Task: estimate the r2SCAN with HSE06 band edges result for Zr on Sm's site in BaSm2PtO5 in P4/mbm.
Answer: number of unpaired spins in the +1 charge state (4f electrons not counted) 0.00, number of unpaired spins in the 0 charge state (4f electrons not counted) 1 and number of unpaired spins in the -3 charge state (4f electrons not counted) 0.00